First-principles data

At the r2SCAN+rVV10 level, C₁₁H₉F₂NO₃ (space group P2₁, No. 4) shows a conduction-band effective mass of 16.00 m_e.
According to r2SCAN+U+rVV10, Ca₃VI₈ (space group R-3m, No. 166) has a conduction-band effective mass of 2.40 m_e.
At the DFT-r2SCAN level, Sr2YTaO6 (space group P21/c) shows a conduction-band effective mass of 0.91 m_e.
According to DFT-r2SCAN, WMoO₆ (space group Amm2, No. 38) has a conduction-band effective mass of 0.54 m_e.
According to DFT-r2SCAN, Na₂Er₂HfS₆ (space group C2/m, No. 12) has a conduction-band effective mass of 0.65 m_e.
At the r2SCAN+U level, Ba₂NiTe₄O₁₀Cl₂ (space group P-1, No. 2) shows a conduction-band effective mass of 3.00 m_e.
According to r2SCAN+U, Eu₃FeO₆ (space group Cmc2₁, No. 36) has a conduction-band effective mass of 30.00 m_e.
According to DFT-r2SCAN, AlAsO4 (space group Cmcm) has a conduction-band effective mass of 0.42 m_e.